Calculated properties

* (11-20)-oriented MgS2 surface [R-3m], 3.9 Å thin film: DFT-HSE06 E_vac − E_VBM 6.3 eV
* GeCrTe3, 2D slab: DFT-HSE06 E_vac − E_VBM 5.2 eV
* (010)-oriented YTaO4 surface [P21/c], 7.4 Å thin film: DFT-PBE E_vac − E_VBM 7.3 eV
* (110)-oriented rock-salt BaSe surface [Fm-3m], 6.9 Å thin film: PBEsol+D3 E_vac − E_VBM 3.5 eV [expt.: BaSe (cubic, Fm-3m): ionisation energy = 4.7 eV (298 K, photoelectric threshold)]
* (110)-oriented zircon-type ScPO4 surface [I41/amd], 4.7 Å thin film: r²SCAN+rVV10 E_vac − E_VBM 8.2 eV
* (11-20)-oriented ordered Sc0.5Al0.5N surface [R-3m], 9.1 Å thin film: DFT-PBEsol E_vac − E_VBM 3.8 eV
* (11-20)-oriented Pb3SSeTe surface [P3m1], 10.9 Å thin film: HSE06@PBE E_vac − E_VBM 4.8 eV
* O3I [P-1], 2D slab, layer count 1: PBE+D3(BJ) E_vac − E_VBM 8.1 eV
* ε-GaTe [P-6m2], 2D slab, 3 layers thick: rev-vdW-DF2 E_vac − E_VBM 5.0 eV [expt.: GaTe (C2/m): ionisation energy = 4.95 eV]
* (10-10)-oriented alpha-Li3N surface, 12.5 Å thin film: HSE06@PBE E_vac − E_VBM 3.6 eV
* InGaAsBi [R3m], (11-20) surface, 6.6 Å film: DFT-PBE E_vac − E_VBM 4.4 eV
* (010)-oriented ZnTiMoO6 surface [Cm], 3.7 Å thin film: DFT (LDA) E_vac − E_VBM 7.6 eV